Computed values

* Sr2RhCdN in P4/mmm, +2% uniaxial strain along [001], other dimensions held: revTPSS density of states within about 0.2 eV of the Fermi level 0.420 states/eV per atom